{"compound": "DyMgNi4", "space_group": "F-43m", "method": "r2SCAN", "remark": "4f moments left out; the magnetic order is undecided", "net spin moment [μ_B/atom]": 0.04}